DFT results

We ran r2SCAN+rVV10 on a freestanding ZrO2 membrane with (-111) faces and 5 cation layers, derived from the monoclinic P21/c polymorph (with 1 HF taken up on each face per 44 Å² cell) (remark: not checked against measurements) and found that its effective coordination number in cation layer 1 (counted from the surface, mean of both faces) is 6.2, its effective coordination number in cation layer 2 (counted from the surface, mean of both faces) is 6.8 and its effective coordination number in cation layer 3 (counted from the surface, mean of both faces) is 6.7. When a rhombohedral HfO2 (111) slab model (space group R3, No. 146, 5 cation layers, no substrate) (indexed on a 5.1 × 5.1 × 5.1 Å cell, with 4 H2O taken up on each face per 44 Å² cell, faces named by its polarization as cut) is calculated with r2SCAN+rVV10 (remark: not checked against measurements; the film left that phase as it relaxed, and what it became depends on the search), the effective coordination number in cation layer 1 (counted from the polarization's positive face) is 6.1, the effective coordination number in cation layer 2 (counted from the polarization's positive face) is 6.1, the effective coordination number in cation layer 3 (counted from the polarization's positive face) is 6.2, the effective coordination number in cation layer 4 (counted from the polarization's positive face) is 6.2 and the effective coordination number in cation layer 5 (counted from the polarization's positive face) is 6.1. We ran r2SCAN+rVV10 on a free-standing (100) film of 6 cation layers cut from polar orthorhombic (Pca21) Hf0.5Zr0.5O2 (polar axis c, Hf and Zr in alternate planes, with 2 × (O added as a peroxide) on each face per 26 Å² cell) (remark: not checked against measurements) and found that its effective coordination number in cation layer 1 (counted from the polarization's positive face) is 6.6, its effective coordination number in cation layer 2 (counted from the polarization's positive face) is 6.4, its effective coordination number in cation layer 3 (counted from the polarization's positive face) is 6.6, its effective coordination number in cation layer 4 (counted from the polarization's positive face) is 6.6, its effective coordination number in cation layer 5 (counted from the polarization's positive face) is 6.4 and its effective coordination number in cation layer 6 (counted from the polarization's positive face) is 6.5. When I41/amd TiO2 (anatase) as a freestanding (101) slab 4 cation layers thick (2×1 cell, with 4 HF taken up on each face per 39 Å² cell) is calculated with r2SCAN+rVV10 (remark: not checked against measurements; some molecules are loosely bound and turn easily; sensitive to the arrangement of H), the effective coordination number in cation layer 1 (counted from the face with the higher vacuum level) is 5.8, the effective coordination number in cation layer 2 (counted from the face with the higher vacuum level) is 5.9, the effective coordination number in cation layer 3 (counted from the face with the higher vacuum level) is 6.0 and the effective coordination number in cation layer 4 (counted from the face with the higher vacuum level) is 5.8. We ran r2SCAN+rVV10 on a substrate-free film of 12 cation planes cut parallel to (100) from a halite-type ZnO crystal (Fm-3m) (bare) (remark: not checked against measurements) and found that its effective coordination number in cation layer 1 (counted from the surface, mean of both faces) is 5.0, its effective coordination number in cation layer 2 (counted from the surface, mean of both faces) is 6.0, its effective coordination number in cation layer 3 (counted from the surface, mean of both faces) is 6.0, its effective coordination number in cation layer 4 (counted from the surface, mean of both faces) is 6.0, its effective coordination number in cation layer 5 (counted from the surface, mean of both faces) is 6.0 and its effective coordination number in cation layer 6 (counted from the surface, mean of both faces) is 6.0. We ran r2SCAN+rVV10 on an unsupported 12-cation-layer slab model of the (10-10) surface of α-Al2O3 (corundum, R-3c) (indexed on a 4.8 × 4.8 × 13.0 Å cell, at -2% biaxial strain, bare) (remark: not checked against measurements) and found that its effective coordination number in cation layer 1 (counted from the surface, mean of both faces) is 3.9, its effective coordination number in cation layer 2 (counted from the surface, mean of both faces) is 4.8, its effective coordination number in cation layer 3 (counted from the surface, mean of both faces) is 5.3, its effective coordination number in cation layer 4 (counted from the surface, mean of both faces) is 5.8, its effective coordination number in cation layer 5 (counted from the surface, mean of both faces) is 5.8 and its effective coordination number in cation layer 6 (counted from the surface, mean of both faces) is 5.8. When a free-standing β-Ga2O3 (-201) slab (C2/m phase) with 6 cation layers (indexed on a 12.2 × 3.0 × 5.8 Å cell, at +2% biaxial strain, bare) is calculated with r2SCAN+rVV10 (remark: not checked against measurements), the effective coordination number in cation layer 1 (counted from the surface, mean of both faces) is 4.7, the effective coordination number in cation layer 2 (counted from the surface, mean of both faces) is 4.7 and the effective coordination number in cation layer 3 (counted from the surface, mean of both faces) is 4.9.